Computed values

Within r²SCAN, H at an interstitial site (H_i) in InAl2BO6 [#62] is found to have a volume that one added H atom takes up of 7.6 Å³ and a change of the cell's net moment with one H atom added of 0.00 μB.
Within HSE06, RaHf3V8O24 [#2] is found to have a density of 4.98 g/cm³ and an energy above competing phases of 64 meV/atom.
The (30-1) surface of Ti5Ga2 [P21/m] was studied in PBEsol, where its work function equals 4.09 eV.
Within r²SCAN, the (001) surface of Nb4N5 [#87] is found to have an adsorption energy of whole NH3 in r2SCAN of -0.95 eV.
Within r²SCAN, YCu3Al2 [#191] is found to have a density of 5.87 g/cm³, a cohesive energy of 4.21 eV/atom and a states at Fermi level of 0.428 per eV per atom.
Within r²SCAN, MgTa2N4 [#148] is found to have a calculated band gap of 3.19 eV.
MoO2 [I4/m] was studied in r²SCAN, where its shear modulus equals 59 GPa and its Young's modulus equals 157 GPa.
Within r²SCAN, VW12Pb [I4/mmm] is found to have a mean surface energy of the equilibrium shape of 0.73 J/m², a share of the equilibrium shape on its main form of face of 84 %, a flatness of the equilibrium shape of 9.83, an elongation of the equilibrium shape of 1 and a sphericity of the equilibrium shape of 0.44.